- potassium calcium trichloride (space group R3m): HSE06 formation energy -2.36 eV/atom; vs observed: KCaCl3 (orthorhombic, Pnma): formation enthalpy = -1244.3 kJ/mol (298 K)
- K2Be3SiAs4 (space group C222): r2SCAN formation energy -0.45 eV/atom
- AgIn3Se5 (space group C222): r2SCAN+rVV10 formation energy -0.59 eV/atom
- Br3F (space group Cm): r2SCAN+rVV10 formation energy -0.27 eV/atom
- Li4Sr3Ge2N6 (space group C2/m): r2SCAN formation energy -0.73 eV/atom
- RhPb2 (space group I4/mcm): r2SCAN+rVV10 formation energy -0.11 eV/atom
- ReZn4 (space group I4/m): PBEsol formation energy 0.23 eV/atom
- BaVO3F (space group Pnma): r2SCAN formation energy -3.14 eV/atom
- SrGe2O (space group P63mc): r2SCAN formation energy -1.43 eV/atom
- (NH4)2PdCl4 (space group P422): HSE06+D3 formation energy -0.72 eV/atom; vs observed: (NH4)2PdCl4 (P4/mmm): formation enthalpy = -204.8 kcal/mol
- GeBrF5 (space group C2/c): r2SCAN+rVV10 formation energy -1.96 eV/atom
- Mg4Pt3Sb4 (space group P-43m): r2SCAN formation energy -0.68 eV/atom